Calculated properties

Formula & Symmetry & System & Functional & Result \\
\hline
NbNiGe & P$\bar{6}$2m, #189 & - & optB86b-vdW & density of states within about 0.2 eV of the Fermi level 0.835 states/eV per atom; energy relative to the P4/nmm structure 16.92 meV/atom \\
Mo2C & P-3m1 & - & PBEsol & volume 12 Å³ per atom \\
Mg$_3$InN & Pm$\bar{3}$m, #221 & - & PBEsol & density of states within about 0.2 eV of the Fermi level 0.300 states/eV per atom; shear modulus (Hill average) 46.82 GPa; Young's modulus (Hill average) 116.1 GPa; elastic constant C11 117.2 GPa; elastic constant C12 53.09 GPa; elastic constant C44 60.37 GPa \\
KHClI & Pm, #6 & 8 GPa & HSE06 & calculated smallest direct gap 4.428 eV \\
InHfZn & I4mm, #107 & - & r²SCAN+rVV10 & density of states within about 0.2 eV of the Fermi level 0.463 states/eV per atom; mean Fermi velocity 5.786 10⁵ m/s; Drude plasma energy (mean over directions) 5.110 eV; Drude plasma energy (in the basal plane) 5.802 eV; Drude plasma energy (along c) 3.319 eV; resistivity times mean free path, ρλ (mean over directions) 12.94 10⁻¹⁶ Ω m² \\
PdPt$_5$Ag$_2$ & Immm, #71 & -1.6% uniaxial deformation along [001] & WC & density of states within about 0.2 eV of the Fermi level 0.978 states/eV per atom \\
Cs$_2$CaCl$_2$I$_2$ & I4/mmm, #139 & +3% uniaxial deformation along [100] & r²SCAN & lattice constant c 19.08 Å; density 3.573 g/cm³; mean distance to the nearest neighbour 3.131 Å; shortest distance from Cs to its first shell of neighbours 3.703 Å; longest distance from Cs to its first shell of neighbours 3.968 Å; mean transverse strain -0.629 % \\
Pt$_2$S$_2$SeTe & Pm, #6 & - & LDA & density of states within about 0.2 eV of the Fermi level 0.249 states/eV per atom \\
V2Cr3 & I4/mmm & -1% biaxial strain in the (110) plane & r²SCAN+rVV10 & calculated band gap 0.0 eV \\
anti-Ruddlesden–Popper Ca$_4$As$_2$O & I4/mmm, #139 & - & PET-OMAD-S (machine-learned potential) & bulk modulus 59 GPa \\
LuRhAu$_2$ & P4/mmm, #123 & - & HSE06 & lowest optical phonon at the zone centre (negative if imaginary) 95.37 cm⁻¹ \\
CaMgHgF6 & Imm2 & - & PBEsol+D3(BJ) & calculated smallest direct gap 3.077 eV \\